Computed values

Crystal, Symmetry, System, Theory, Remark, Result
near-interfacial nitrogen vacancy in the Si4O5N2/Si(001) system, -, "0.1 Å into the amorphous Si4O5N2 from interface 2, at a site bonded to 3 Si", HISS, one site in one model; the defect moves or rebonds away from this site; includes a wider rearrangement of the stack; the same calculation in HSE06 missed its lab check, "trap energy ET − EV for the +1/-1 transition, referenced to the Si valence band 1.19 eV"
gaseous GeF4(NH3), -, name: amminetetrafluorogermanium, binary-encounter-Bethe (BEB) theory on Hartree-Fock orbitals with an ωB97M-V threshold, not checked against measurements, Maxwellian EII rate coefficient at kT_e = 2 eV 1.7e-17 m³/s; Maxwellian EII rate coefficient at kT_e = 3 eV 3e-16 m³/s; Maxwellian EII rate coefficient at kT_e = 5 eV 3.8e-15 m³/s; Maxwellian EII rate coefficient at kT_e = 10 eV 3.3e-14 m³/s
gaseous InCl2(OtBu), -, name: (tert-butoxo)dichloroindium, ωB97X-D3(BJ), -, distance between the central In atom and a coordinating Cl atom 2.292 Å; In–O distance 1.950 Å; Cl-In-Cl bond angle 117 °; smallest chlorine–indium–oxygen angle 117 °; maximum bond angle θ(Cl-In-O) 127 °
RhSi, "Pnma, No. 62", 0.2 at.% excess Rh, RPBE + dilute-defect thermodynamics, the same calculation in r2SCAN missed its lab check on diffusion in compounds; a lower path may exist, "effective activation energy for diffusion via Rh vacancies along the b axis at 300 °C (formation + migration) 5.98 eV; Arrhenius activation energy of Db for the Rh antisite-vacancy pair at 300 °C, including defect formation and migration 0.74 eV; Arrhenius activation energy of Db for the Si antisite-vacancy pair at 300 °C, including defect formation and migration 11.06 eV; Q2V,eff (∥ b, 300 °C), E_f,2V + Em,2V 4.46 eV"
amorphous HfO2 with 6.7 OH groups/nm², -, "intact adsorbed AlMe2Cl, coverage 0.84 per nm²", r2SCAN on r2SCAN+rVV10 geometries, "one small patch, and a learned potential made the glass", adsorption-induced vacuum level shift ΔE_vac (relative to the surface without adsorbate) 0.87 eV
free pair of neutral nickel and hafnium atoms, -, "lowest electronic state found, positive if the Hf end is positive", scalar-relativistic r2SCAN, -, net electric dipole at a pair distance of 1.3 Å 3.14 D; net electric dipole at a pair distance of 1.4 Å 2.21 D; net electric dipole at a pair distance of 1.5 Å 1.33 D; net electric dipole at a pair distance of 1.6 Å 1.44 D; net electric dipole at a pair distance of 1.8 Å 1.68 D; net electric dipole at a pair distance of 2 Å 1.95 D
alpha-quartz SiO2, -, "silicon–oxygen divacancy (V_Si–V_O), net spin 1 μB at charge -1 and 0 μB at charge -2", HISS, it has rearranged away from the named sites; such values missed their lab check, "E_rel (q = -1, from the q = -2 geometry) 1.43 eV; Huang–Rhys factor in charge state -1, starting from the geometry of charge state -2 34; ħω_eff, charge state q = -1, along the -1/-2 configuration coordinate 35 meV; E_rel (q = -2, from the q = -1 geometry) 1.47 eV; Huang–Rhys factor in charge state -2, starting from the geometry of charge state -1 34; ħω_eff, charge state q = -2, along the -1/-2 configuration coordinate 37 meV"
Pca2₁ ZrO2, -, (001) film at -2% biaxial strain, HSE06 on r2SCAN+rVV10 geometries, not checked against measurements, calculated band gap 5.49 eV
amorphous Si3N4 with surface densities of 4.3 NH2 and 4.3 NH per nm², -, "MoCl5 adsorbed on a full inhibitor layer of acetic acid (bound by AcOH + NH2* → C2H3O2* + NH3; 4.3 per nm²), less one molecule per cell,, 1.16 nm² cell", transition-state theory on HSE06-D3(BJ)//r2SCAN+rVV10, not checked against measurements; one patch of a glass that a learned potential made; the slab has a lower form; with estimated vibrations, Arrhenius desorption activation energy of the intact molecule at 400 °C 1.27 eV; log10 k_des (k_des in s⁻¹) for desorption of the intact molecule at 250 °C 6.8; log10 k_des (k_des in s⁻¹) for desorption of the intact molecule at 400 °C 9.6; log10 k_des (k_des in s⁻¹) for desorption of the intact molecule at 550 °C 11.3
gas-phase dissociation HfCp2(NH2)2⁻ → HfCp2(NH2) + NH2⁻, -, -, ωB97M-V//ωB97X-D3(BJ), not checked against measurements; more diffuse functions might bind the anion more; the ion is at best metastable, fragmentation energy at 0 K 2.39 eV
a-InGaZnO (In:Ga:Zn = 2:1:2), -, "H atom (neighbours Zn at 1.79 Å (which has 3 O), In at 1.96 Å (4 O), In at 2.42 Å (5 O); nearest O at 2.84 and 2.85 Å) at an O vacancy holding two H (charge +1; as two H on metals; the missing O was bonded to 3 In and 1 Zn; nearest metals In at 2.0 Å, Zn at 2.1 Å, In at 2.3 Å, In at 2.5 Å and Zn at 3.6 Å)", r2SCAN, a learned potential made the glass; the structure isn't a minimum in HSE06; this form is never the stable one in HSE06, ¹H isotropic hyperfine coupling constant 85.4 MHz; smallest-magnitude principal value of the ¹H hyperfine tensor 83.1 MHz; ¹H hyperfine interaction along the principal axis of second-strongest coupling 83.5 MHz; A_max(¹H) (hyperfine principal value of largest magnitude) 89.4 MHz
4H-SiC, -, "fluorine–carbon defect pair (F_C–C_Si), 4H polytype, charge +3, on the Si site with 4 C at 1.88 to 1.89 Å and the C site with 4 Si at 1.88 to 1.90 Å, atom: C with 3 C at 1.52 to 1.53 Å, part of the defect", r2SCAN ΔSCF, such values missed their lab check, "initial-state component of the C 1s XPS chemical shift, referenced to the mean of all carbon sites in the defect-free crystal 4.93 eV"
gaseous NH3, -, name: ammonia, B2GP-PLYP-D3(BJ)//ωB97X-D3(BJ), -, vertical ionization energy 10.81 eV; ionization energy (adiabatic) 10.05 eV
amorphous form of In2O3, -, "O atom (bonded to 4 In; 2.63 Å from the defect) at an O vacancy holding two H (charge +2; as one H on metal and a hydroxyl; the missing O was bonded to 4 In; nearest metals In at 2.0 Å, In at 2.3 Å, In at 2.4 Å, In at 3.0 Å and In at 3.7 Å)", LAK on r2SCAN geometries, such values missed their lab check; a learned potential made the glass, ¹⁷O QCC (C_Q) 2.61 MHz
"thermal ALD of Al3Sc on Al/Sc-terminated Al3Sc(111) from Sc(Me-amd)Cp2, then AlI3, then H2", -, "doses: 10 Pa for 2 s then 100 Pa for 10 s then 100 Pa for 10 s, with 5 s purges, Me-amd: N,N'-dimethylacetamidinate", a mean-field microkinetic model on optB88-vdW//rev-vdW-DF2 (worse than guessing on published processes), "this model missed its lab check; the model has no sink for the precursor's carbon, so any that stays limits growth; saturation is unsure, as dense layers rebuild the surface; no growth of Al3Sc, with solid ScN favoured; that may be false, as this functional puts deposition too far uphill; not yet steady; the outcome rests on a by-product's vapour pressure, which is very unsure", net Al growth per cycle at 300 °C -0.15 atoms/nm²; net Sc growth per cycle at 300 °C -0.043 atoms/nm²
"Si-N bond breaking by H2O (aqueous, Si3N4 cluster model Si(NH2)(OH)2-NHSiH3)", -, "3 further explicit waters, in pure water, associative path", DLPNO-CCSD(T)/CBS//B3LYP-D4 plus ωB97M-V/SMD solvation, "this method missed its lab check; in ωB97M-V/SMD it lies below a neighboring minimum, so is no barrier from that side", "Gibbs free energy of TS3 (H transfer) relative to the separated reactants at 25 °C 36.5 kJ mol⁻¹; ΔG_TS4 relative to the sum of the isolated reactants (Si-N scission, T = 25 °C) 22.6 kJ mol⁻¹"